Computed values

Within RPBE, diffusion of the interstitial B along the (211) twin boundary in C11b WSi2 (remark: not checked against measurements; some host atoms leave their sites in the lowest form) is found to have an E_m along [1-20] of 1.03 eV, an E_m along [21-5] of 1.03 eV, a minimum migration barrier over directions, relative to the bulk value of -0.36 eV and a migration barrier in the easiest direction minus the bulk's, plus the segregation energy of -2.00 eV.
Within RPBE//r²SCAN+rVV10, the ligand transfer F* + SiCl2(CH3)2 → Cl* + SiFCl(CH3)2, which hands Cl to a top Hf atom (originally bonded to 6 F) on HfF4 (100) surface (in-plane supercell area: 1.52 nm2) (remark: r2SCAN+rVV10 missed its lab check on barriers; a more strongly bound state lies off this path) is found to have an overall activation energy with desorption included, taken as the largest climb from any state to a later one of 1.23 eV.
the AsGaIn≡As• defect near the interface of Al2O3 on As-ended In0.5Ga0.5As(001) (1.4 Å into the In0.5Ga0.5As from interface 2, the lower As-terminated (001) face of In0.5Ga0.5As against Al2O3, total charge 0, reaction: among the atoms of As-H + HF, a step that breaks As-H, As-H and Al-F and forms As-F and H-H) was studied in r²SCAN (remark: one path at one site in one model; the end is hardly a minimum; not checked against measurements), where its energy of the reaction end point, taking the isolated charge-neutral passivated site plus HF(g) as zero equals 0.45 eV.
the reaction Al(CH3)2* + NiCl2* → Al(CH3)2Cl* + NiCl* on Al-terminated NiAl(100) was studied in RPBE//rev-vdW-DF2 (remark: this method puts whole depositions too far uphill), where its reaction energy at infinite separation of the adsorbed species equals 0.06 eV.
An O atom (bonded to 2 In and 1 Ga at 1.85 to 2.14 Å) (the lower in coupling of 2 such) in amorphous In-Ga mixed oxide with a molar In-to-Ga ratio of 2:1 (sample 4, generated by quenching, no defect introduced) was studied in HSE06 on r²SCAN geometries (remark: such values missed their lab check; a learned potential made the glass), where its oxygen-17 quadrupolar coupling C_Q equals 2.95 MHz.
A surface Cu atom (bonded to 9 Cu, and to O of the adsorbate; 0.1 Å above the adsorbate-free surface's top heavy atom; one of 2 alike) beside intact adsorbed SiMe(OMe)3 on pristine copper (111) substrate (surface concentration Γ = 1.14 nm⁻²) was studied in r²SCAN on r²SCAN+rVV10 geometries, where its Bader charge on Cu in the ground state equals 0.13 e and its net Bader charge of the core-ionized copper atom, core-hole charge included equals 0.62 e.
the reaction of GeHI3 with HI to form GeI4 and H2 in the gas phase was studied in ωB97X-D3(BJ), where its first reactant's reacting Ge–H bond length equals 1.53 Å, its Mayer bond order in reactant 1 of the Ge–H bond involved in the reaction equals 0.90, its q_Hirshfeld(Ge) in the first reactant equals 0.24 e, its H–I interatomic distance for the bond undergoing reaction in the second reactant equals 1.61 Å and its Mayer bond order of the second reactant's reacting hydrogen–iodine bond equals 0.99.
Within ωB97M-V//ωB97X-D3(BJ), the gas-phase dissociation VCl3(OSiMe3)⁻ → VCl2(OSiMe3) + Cl⁻ (remark: not checked against measurements) is found to have a 0 K dissociation energy of 3.03 eV.
Within r²SCAN, Au on Ni's site in amorphous Ni55W45 (mean over sites) (remark: not checked against measurements; a learned potential made the glass; only 1 site gave a value; sites were chosen for an easy hop of the host's atom) is found to have a defect-pair binding energy with a neighbouring V_Ni (positive: attractive, negative: repulsive) of -0.15 eV.
Within LAK on r²SCAN geometries, an O atom (bonded to 3 Ga; 2.90 Å from the defect) at interstitial H (charge +1; as a hydroxyl; nearest metals Ga at 2.4 Å, Ga at 2.4 Å, Ga at 2.8 Å, Ga at 3.0 Å and Ga at 3.3 Å) in Ga2O3 in the amorphous state (remark: such values missed their lab check; a learned potential made the glass) is found to have an oxygen-17 quadrupolar coupling C_Q of 4.73 MHz.
Within DD-r²SCAN, an iron-for-titanium substitution (Fe_Ti) in rutile TiO2 in P42/mnm, #136 (N↑ − N↓ equivalent to 4 μB at q = +2 and 3 μB at q = +1) (remark: one charge is never the lowest (negative U); the spin is unsure; depends on the cell's size; such values missed their lab check) is found to have an effective phonon energy ħΩ in charge state +2, along the +2/+1 configuration coordinate of 31 meV, a relaxation energy in charge state +1, from the equilibrium geometry of charge state +2 of 0.99 eV, a Huang–Rhys S of the final charge state +1 after a vertical transition at the geometry of charge state +2 of 24, an effective phonon energy ħΩ in charge state +1, along the +2/+1 configuration coordinate of 34 meV and a full width at half maximum of the emission band at 0 K for electron capture at charge +2 of 0.52 eV.
The fluorine–scandium complex (F_O–Sc_Hf) in baddeleyite-type HfO2 (charge -1, spin 1/2, on the O site with 3 Hf at a mean 2.08 Å, about C1 symmetry, nucleus: Hf with 7 O at 2.04 to 2.24 Å, 3.54 Å from the atom with the most spin) was studied in PBEsol on HSE06 geometries, where its spin-up minus spin-down electron count in the atom's Voronoi cell equals 0.015 electrons.
an O monovacancy near the interface of Al2O3-capped, In-terminated InP(001) (3.5 Å into the amorphous Al2O3 from interface 1, the upper cation-terminated (001) face of InP against Al2O3, at a site bonded to 3 Al) was studied in HSE06 (remark: one site in one model), where its total spin moment in charge state +2 equals 0.00 μ_B and its shortest distance between Al atoms on opposite sides of the vacancy, charge state +2 equals 3.34 Å.
Within r²SCAN+rVV10, the band of the antisymmetric Si-N stretch of N bonded to three Si (mixed with the skeletal bend at Si bonded to three C and N; the higher in wavenumber of 2 such; one mode per cell) at the reacting site after the step SiMe3(NMe2) → SiMe3* + NMe2* on bare β-Si3N4(0001) (1.5 nm² cell) (remark: such values missed their lab check in r2SCAN+rVV10; the product may have lower forms) is found to have a harmonic vibrational frequency of 928 1/cm and a harmonic band position after H → D exchange of 927 1/cm.
gaseous RhCp(CO)(NCMe) (name: (acetonitrile)(carbonyl)(cyclopentadienyl)rhodium) was studied in B2GP-PLYP-D3(BJ)//ωB97X-D3(BJ) (remark: not checked against measurements; the ion may have a lower form), where its EA (adiabatic, to the rearranged anion) equals 0.56 eV.
Within HSE06, an O vacancy near the interface of a Hf0.5Zr0.5O2 and SiO2 bilayer on Si(001), Hf0.5Zr0.5O2 outermost (0.1 Å into the amorphous SiO2 from interface 2, the first interface of SiO2 with Hf0.5Zr0.5O2, at a site bonded to 1 Hf + 1 Si + 1 Zr) (remark: one site in one model; this method missed its lab check; includes rebonding) is found to have a mass-weighted displacement ΔQ between charge states +1 and 0 of 13.4 amu^½ Å.